First-principles data

We ran HSE06 + SOC on CdHgS2 (space group Pmn21, #31) and found that its undoped conductivity over relaxation time (a, 900 K) is 0.0027 ×10¹⁸ per Ω m s, its undoped conductivity over relaxation time (b, 900 K) is 0.0025 ×10¹⁸ per Ω m s and its undoped conductivity over relaxation time (c, 900 K) is 0.0027 ×10¹⁸ per Ω m s.

When CoMg2H5 (space group P4/nmm, #129) is calculated with HSE06 + SOC, the undoped conductivity over relaxation time (900 K) is 0.0027 ×10¹⁸ per Ω m s.

We ran r2SCAN + SOC on GaSrBaGeN (space group P21/m, #11) (remark: The undoped crystal's own electrons and holes change the coefficient by 10 μV/K or more up to 10¹⁹ per cm³ at 300 K, up to 10²⁰ at 600 K and up to 10²⁰ at 900 K, and the second set's often at heavier doping and lower temperature too. Those values hang on the gap, and on giving electrons and holes the same relaxation time. r2SCAN usually makes a gap too narrow. HSE06 gives these bands a gap of 0.37 eV) and found that its undoped conductivity over relaxation time (300 K) is 0.47 ×10¹⁸ per Ω m s, its undoped conductivity over relaxation time (600 K) is 3.2 ×10¹⁸ per Ω m s and its undoped conductivity over relaxation time (900 K) is 7.5 ×10¹⁸ per Ω m s.

We ran r2SCAN + SOC on InGeS3 (space group C2/m) (remark: The undoped crystal's own electrons and holes change the coefficient by 10 μV/K or more up to 10¹⁹ per cm³ at 900 K, and the second set's often at heavier doping and lower temperature too. Those values hang on the gap, and on giving electrons and holes the same relaxation time. r2SCAN usually makes a gap too narrow. HSE06 gives these bands a gap of 1.41 eV) and found that its undoped conductivity over relaxation time (600 K) is 0.0014 ×10¹⁸ per Ω m s and its undoped conductivity over relaxation time (900 K) is 0.049 ×10¹⁸ per Ω m s.

When BaS3 (space group P21212, #18) is calculated with r2SCAN + SOC (remark: The undoped crystal's own electrons and holes change the coefficient by 10 μV/K or more up to 10¹⁸ per cm³ at 900 K, and the second set's often at heavier doping and lower temperature too. Those values hang on the gap, and on giving electrons and holes the same relaxation time. r2SCAN usually makes a gap too narrow. HSE06 gives these bands a gap of 1.98 eV), the undoped conductivity over relaxation time (a, 900 K) is 0.0013 ×10¹⁸ per Ω m s, the undoped conductivity over relaxation time (b, 900 K) is 0.011 ×10¹⁸ per Ω m s and the undoped conductivity over relaxation time (c, 900 K) is 0.0040 ×10¹⁸ per Ω m s.

When Cu5YBa2S6 (space group C2/m, #12) is calculated with HSE06 + SOC, the undoped conductivity over relaxation time (900 K) is 8e-05 ×10¹⁸ per Ω m s.

When CdTl2GeTe4 (space group I-42m, #121) is calculated with HSE06 + SOC, the undoped conductivity over relaxation time (300 K) is 2.1e-05 ×10¹⁸ per Ω m s, the undoped conductivity over relaxation time (600 K) is 0.019 ×10¹⁸ per Ω m s and the undoped conductivity over relaxation time (900 K) is 0.23 ×10¹⁸ per Ω m s.

When VAg3O4 (space group C2/c, #15) is calculated with r2SCAN + SOC (remark: The undoped crystal's own electrons and holes change the coefficient by 10 μV/K or more up to 10¹⁸ per cm³ at 900 K, and the second set's often at heavier doping and lower temperature too. Those values hang on the gap, and on giving electrons and holes the same relaxation time. r2SCAN usually makes a gap too narrow. HSE06 gives these bands a gap of 2.03 eV), the undoped conductivity over relaxation time (600 K) is 0.00015 ×10¹⁸ per Ω m s and the undoped conductivity over relaxation time (900 K) is 0.011 ×10¹⁸ per Ω m s.